Computed values

Calculations on the Hf–S complex (Hf(Al)–S(N)) in wurtzite AlN (P63mc, No. 186) (charge 0, spin 1, about C3v symmetry, nucleus: Al with 4 N at 1.89 to 1.93 Å, 4.39 Å from the atom with the most spin) with DD-PBE0 on HSE06 geometries (remark: the isotropic part lacks core polarization) yield an isotropic ²⁷Al hyperfine coupling a of -2.05 MHz and an axial ²⁷Al hyperfine coupling b (A∥ = a + 2b) of -0.12 MHz.

Calculations on Sr on Hf's site next to Ti on Hf's site in monoclinic HfO2 (P21/c) (charge -1, spin 1/2, about C1 symmetry, nucleus: Hf with 7 O at 2.02 to 2.30 Å, 2.13 Å from the atom with the most spin) with hybrid DFT (HSE06) (remark: this charge is never the stable one) yield a net spin on the atom (in its Voronoi cell) of -0.002 electrons and a net d spin on the atom (in its PAW sphere) of -0.003 electrons.